DFT results

1. S-covered Ge(100) at 1.6 S atoms/nm², starting from the clean p(2×2) buckled-dimer surface, reaction S(g) → S(surface), cell area 1.28 nm²: HSE06//r²SCAN+rVV10 (remark: r2SCAN+rVV10 missed its lab check on metals; a rebuilt layer, which a real surface needn't reach) cumulative average reaction energy up to this coverage, starting from zero -3.94 eV
2. I-adsorbed Au(100) (θ = 0.7 I/nm², initially adsorbate-free surface), reaction I(g) → I(surface), cell area 1.34 nm²: rev-vdW-DF2//r²SCAN+rVV10 (remark: r2SCAN+rVV10 missed its lab check) cumulative average reaction energy up to this coverage, starting from zero -2.39 eV
3. GeO2(110) (rutile, initially clean) following 1:2 O-to-Br exchange of 0.9 O/nm², reaction O(surface) + 2 HBr(g) → 2 Br(surface) + H2O(g), cell area 1.07 nm²: HSE06//r²SCAN+rVV10 (remark: not checked against measurements; sensitive to the slab's thickness) cumulative average reaction energy up to this coverage, starting from zero -0.94 eV
4. bare hexagonal La2O3(0001) after exchange of 0.8 O/nm², each for 2 Cl, reaction O(surface) + 2 HCl(g) → 2 Cl(surface) + H2O(g), cell area 1.20 nm²: HSE06//r²SCAN+rVV10 (remark: not checked against measurements) cumulative average reaction energy up to this coverage, starting from zero -2.54 eV
5. S-adsorbed W(110) (θ = 3.5 S/nm², initially adsorbate-free surface), reaction S(g) → S(surface), cell area 0.85 nm²: RPBE//r²SCAN+rVV10 (remark: r2SCAN+rVV10 missed its lab check) cumulative average reaction energy up to this coverage, starting from zero -5.79 eV
6. initially bare Si(111), with adatoms and rest atoms (2×2), after adsorbing 5.2 I per nm², reaction 1/2 I2(g) → I(surface), 1.53 nm² cell: rev-vdW-DF2//r²SCAN+rVV10 (remark: r2SCAN+rVV10 missed its lab check on metals; a rebuilt layer, which a real surface needn't reach) cumulative average reaction energy up to this coverage, starting from zero -1.82 eV, mean energy of reaction for raising the coverage from 3.9 per nm² to this value -1.69 eV
7. NH2/NH-terminated β-Si3N4(10-10) (4.5/4.5 per nm²) after swapping 0.8 NH2 per nm² for F, reaction NH2(surface) + HF(g) → F(surface) + NH3(g), cell area 1.32 nm²: RPBE//r²SCAN+rVV10 (remark: not checked against measurements) cumulative average reaction energy up to this coverage, starting from zero -1.20 eV
8. GaN (0001) face bearing NH3 on one in four first-layer Ga atoms and NH2 on all the others, once Br has displaced 8.6 NH2/nm², reaction NH2(surface) + 1/2 Br2(g) → Br(surface) + 1/2 N2(g) + H2(g), cell area 1.05 nm²: r²SCAN+rVV10 (remark: not checked against measurements; a rebuilt layer, which a real surface needn't reach; the polar slab has an unscreened field) cumulative average reaction energy up to this coverage, starting from zero -0.16 eV